First-principles data

Within LAK, N interstitial in an electrode/dielectric/electrode stack of amorphous HfO2 between TiN(001) (2.2 Å from the outermost electrode layer at interface 1, areal density 8.6×10¹³ cm⁻²) (remark: one site in one model; the defect moves or rebonds away from this site; includes a wider rearrangement of the stack; not checked against measurements) is found to have a formation energy at the electrode's Fermi level (against N2 molecules) of -1.55 eV.
Within LAK, N on O's site in a stack of amorphous Al2O3 between Mo(110) electrodes (1.1 Å from the electrode's outer plane at interface 1, at a site bonded to 1 Al + 3 Mo, 8.9×10¹³ per cm²) (remark: one site in one model; not checked against measurements) is found to have a formation energy at the electrode's Fermi level (against N2 molecules and O2 molecules) of 2.65 eV.
interstitial O in a stack of orthorhombic Hf0.5Zr0.5O2 between W(001) electrodes with 6.0 more O per nm² (1.9 Å from the outermost electrode layer at interface 1, areal density 7.5×10¹³ cm⁻²) was studied in DFT (r2SCAN) (remark: one site in one model; the defect moves or rebonds away from this site; not checked against measurements), where its formation energy at the electrode's Fermi level (against O2 molecules) equals -4.18 eV.
Within DFT (r2SCAN), hydrogen interstitial in an amorphous HfO2 capacitor stack with Ru(0001) electrodes (3.2 Å deep in the electrode from interface 1, areal density 10.5×10¹³ cm⁻²) (remark: one site in one model; not checked against measurements) is found to have a formation energy at the electrode's Fermi level (against H2 molecules) of 0.26 eV.
Within DFT (PBEsol), La on Hf's site in a stack of monoclinic HfO2(001) between TaC(001) electrodes (interface 1, 2.6 Å from the electrode's outermost plane, site bonded to 1 C and 5 O, 7.5×10¹³ /cm²) (remark: one site in one model; includes another atom's leaving its site; not checked against measurements) is found to have a formation energy at the electrode's Fermi level (against double hcp La and hcp Hf) of -0.25 eV.
V_O in TiN(001)/m-ZrO2(010)/TiN(001) with 5.5×10¹⁴ cm⁻² extra O (in the m-ZrO2 dielectric, 4.4 Å from the terminating plane of the electrode at interface 1, first shell of 4 Zr, density per area 9.2×10¹³ cm⁻²) was studied in DFT (r2SCAN) (remark: one site in one model; only metastable here; not checked against measurements), where its formation energy at the electrode's Fermi level (against O2 molecules) equals 6.17 eV, its scavenging energy to move this site's O into the electrode (negative if favourable) (on an inner site of the electrode's N, which is pushed towards the interface or into it) equals 5.31 eV, its scavenging energy to move this site's O into the electrode (negative if favourable) (in a vacancy of N that the electrode already has) equals 1.32 eV and its energy to move this site's O to the nearer interface (negative if favourable) equals 4.24 eV.
Within DFT (r2SCAN), Al substituting for Hf in a stack of amorphous HfO2 sandwiched between TaN(001) electrodes, with 4.8 nm⁻² of excess O (interface 1, 2.7 Å from the electrode's outermost plane, site bonded to 1 N and 6 O, 8.0×10¹³ /cm²) (remark: one site in one model; includes a wider rearrangement of the stack; not checked against measurements) is found to have a formation energy at the electrode's Fermi level (against fcc Al and hcp Hf) of 1.93 eV.
interstitial F in a stack of amorphous SiO2 between Ru(0001) electrodes with 1.1 more O per nm² (8.2 Å from the electrode's outer plane at interface 1, in the amorphous SiO2, 10.5×10¹³ per cm²) was studied in DFT (r2SCAN) (remark: one site in one model; includes another atom's leaving its site; a lone defect's would differ; only one void was searched; not checked against measurements), where its formation energy at the electrode's Fermi level (against F2 molecules) equals -2.85 eV.